Calculations on NbRhNi (P6_3/mmc, No. 194) with DFT-PBEsol yield a mean density of states in a window of roughly ±0.2 eV centred on EF of 0.568 states/eV per atom, an arithmetic mean of the Voigt and Reuss shear moduli of 81.55 GPa, a Young's modulus E in the Hill approximation of 220.6 GPa, an elastic stiffness c11 of 386.8 GPa, an elastic stiffness c12 of 246.6 GPa and an elastic stiffness c13 of 127.0 GPa.

With r2SCAN+rVV10, we obtain for ordered MgPb2Te0.5S0.5Se2 (C2/m, No. 12) a harmonic average of the effective mass of holes over crystal directions of 0.216 m₀.

Calculations on Cu2InGaS4 (I-4) (+5.4% shear strain between [001] and [110]) with PET-OMat-S (machine-learned potential) yield an energy relative to the unstrained structure of 7.524 meV/atom and a shearing stress of 2.223 GPa.

Calculations on Sc3Pt2Au (P4/mmm, No. 123) with DFT-PBEsol yield a lowest Γ-point phonon frequency excluding acoustic modes (imaginary reported as negative) of 54.42 cm-1.

Calculations on SrMg2NSb (P4/mmm, No. 123) with hybrid DFT (HSE06) (remark: doubtful: it includes the strain energy of another functional's geometry) yield a mixing enthalpy with respect to Pm-3m Sr3NSb and Pm-3m Mg3NSb of 121.6 meV/atom.

With optB88-vdW, we obtain for TiIrGe (P-6m2, No. 187) a mean atomic volume of 15.4 Å³/atom.

Calculations on LiTaN2 (I-42d, No. 122) with DFT-PBEsol yield a static k value of 11.2.

With hybrid DFT (HSE06), we obtain for ordered Zr0.75Ti0.25O2 (P-43m, No. 215) ((001)-plane biaxial strain: -0.8%) a theoretical lowest direct band-gap energy E_dir of 5.187 eV.

With DFT-PBEsol, we obtain for ordered In2CS0.5Se0.5 (I-4, No. 82) an enthalpy of formation of 0.18 eV atom⁻¹.

With PBEsol+U, we obtain for zinc cyanamide (R-3m, No. 166) ((11-20)-plane biaxial strain: -0.8%) an energy relative to the unstrained structure of 1.502 meV/atom and a mean in-plane stress (negative in compression) of -2.590 GPa.

With WC, we obtain for ordered Fe2Sb0.5As0.5 (Imma, No. 74) a mean density of states in a window of roughly ±0.4 eV centred on EF of 0.970 states/eV per atom, a spin polarization near the Fermi level of -23.08 % and a largest local spin magnetic moment μ_spin of 2.457 Bohr magnetons.

Calculations on YZrIn (P6_3/mmc, No. 194) with DFT (r2SCAN) yield a crystal density of 6.473 g/cm3, a ⟨dNN⟩ of 3.077 angstrom, a unit-cell edge length a of 5.270 angstrom, a length of lattice vector c of 6.293 angstrom and a mean distance between the yttrium site and the 11 closest atoms of 3.270 angstrom.